| crystal | symmetry | method | G [GPa] | Young's modulus [GPa] |
|---|---|---|---|---|
| tetragonal Ga3ZnLa | I4mm | r²SCAN | 38 | 98 |
| KTa(PO4)2 | C2/m | r2SCAN+rVV10 | 29 | 69 |
| trigonal ordered GaGe0.5Si0.5Sb | P3m1 | r2SCAN+rVV10 | 39 | 97 |
| hexagonal Bi2CoHf6 | P-62m | r2SCAN+rVV10 | 70 | 177 |
| monoclinic CrFe4LaSr4O15 | Cm | r²SCAN | 98 | 248 |
| orthorhombic NiTi3N | Cmcm | r²SCAN | 103 | 262 |
| tetragonal BeHg3Se4 | I-42m | r²SCAN | 20 | 53 |
| monoclinic ZnAg2GeTe3Se | Cm | r2SCAN+rVV10 | 15 | 42 |